Calculated properties

r²SCAN gives trigonal rubidium niobium tungsten oxide (RbNbWO6) (space group P3, trigonal) a ΔEf of -2.56 eV per atom.
r²SCAN gives CaZnPb (space group P63/mmc) a ΔEf of -0.45 eV per atom.
r2SCAN+U gives monoclinic cesium silver manganese fluoride (CsAgMnF7) (space group P2_1/m, monoclinic) a cell volume per atom of 16.0 Å3/atom.
r2SCAN+rVV10 predicts that O1-CoO2 (space group P-3m1) has a computed E_gap of 0.24 eV.